According to CHGNet 0.3.0 (machine-learned potential), RuCo3Si4 (space group R3) (-1.5% biaxial strain in the (0001) plane) has an average volume per atom of 11 Å3/atom.
According to DFT-PBE, SnSi5C6 (space group Cm) (-1% biaxial strain in the (001) plane) has an average volume per atom of 11 Å3/atom.
At the optB86b-vdW level, MoSeTe (space group R3m) (-1.2% biaxial strain in the (0001) plane) shows a strain energy of 3.739 meV/atom and a mean in-plane stress σ_∥ (positive = tensile) of -2.210 GPa.
At the PBE+U level, NiCuRb2F6 (space group Fm-3m) shows a calculated lowest unoccupied minus highest occupied band energy on the Brillouin-zone sampling grid (can exceed the band gap, 0 if smaller than 0.1 eV) of 0.00 eV.
According to DFT-PBE, AlHfCr2N4 (space group P2/m) has an average distance from the Al site to its 6 nearest neighbors of 2.088 Å.
At the DFT-PBE level, Si2GeO6 (space group C2) (-1.6% biaxial strain in the (010) plane) (remark: without LO-TO splitting) shows a maximum zone-center phonon frequency (no LO-TO splitting) of 1080 1/cm.
At the PET-MAD-S 1.6 (machine-learned potential) level, Mg4Se3Te (space group Cm) (+3% biaxial strain in the (001) plane) shows a strain energy of 9.254 meV/atom and a mean in-plane stress σ_∥ (positive = tensile) of 1.739 GPa.
According to DFT-PBEsol, hcp Zn (space group P63/mmc) has a K_0 of 87 GPa. When it is measured, the bulk modulus is 70 GPa (treated as isotropic).